| crystal | system | method | remark | result |
|---|---|---|---|---|
| bare TiN(100) | reaction [C5H8O2]H* + RuO4 → [C5H8O2]ORuO2(OH)* at a full inhibitor layer of pivalic acid (bound by tBuCOOH → C5H9O2* + ½ H2; 3.9 per nm²), 1.78 nm² cell, gas at 10 Pa | transition-state theory on optB88-vdW//r2SCAN+rVV10 | not checked against measurements; an unconfirmed saddle; each molecule is taken to wait as the bound ion; its electronic state is in doubt; the adsorbed precursor is ionized, so this holds only at about one per cell; the reference layer relaxed to a lower form; with estimated vibrations | log10 of the net rate per site in s⁻¹, ignoring competing reactions (250 °C) -5.8 |
| amorphous HfO2 film surface with an areal OH density of 6.7/nm² | reaction [C3H3N2]H* + Hf(NMe2)4 → [C3H3N2]Hf(NMe2)3* + HNMe2 (Hf(NMe2)4 = tetrakis(dimethylamido)hafnium) at a full inhibitor layer of imidazole (bound by imidazole + OH* → C3H3N2* + H2O; 3.3 per nm²), supercell area 1.19 nm², p_gas = 10 Pa | transition-state theory on optB88-vdW//r2SCAN+rVV10 | not checked against measurements; one patch of a glass that a learned potential made; with estimated vibrations | log10 of the net rate per site in s⁻¹, ignoring competing reactions (150 °C) 4.1; log10 of the net rate per site in s⁻¹, ignoring competing reactions (250 °C) 4.1; log10 of the net rate per site in s⁻¹, ignoring competing reactions (350 °C) 4.0 |